Calculated properties

ScMoGa2 (space group Pmm2), +2% equibiaxial strain in (001) / PET-OMat-S (machine-learned potential) / V/N 17.8 Å³ per atom
TaVSn2S6TeSe (space group P3m1) / r2SCAN / calculated VBM–CBM gap 0.00 eV
FeCoW2O8 (space group P2), +3% biaxial strain in the (001) plane, other dimensions held / MACE-MPA-0 (machine-learned potential) / strain-induced change in total energy 17.73 meV per atom / half-trace of the in-plane stress tensor (compression negative) 7.369 GPa
RbF (space group Pm-3m) / LDA / calculated E_g^dir 5.537 eV; vs experiment: RbF (rock salt, Fm-3m): band gap 10.3 eV (mostly low-temperature values)
HfZr3S8 (space group P-4m2) / PBEsol (remark: doubtful: it includes the strain energy of another functional's geometry) / heat of formation -1.40 eV/atom
CuBiPCl (space group Pmn21) / PW91 / bulk elastic modulus 28 GPa
GaAlN2 (space group P3m1), +1% equibiaxial strain in (0001) / HSE06@PBE / calculated E_g^dir 4.120 eV
LiVF4 (space group I41/a), spins alternating (001) planes / revPBE / net spin moment 0.00 μ_B/atom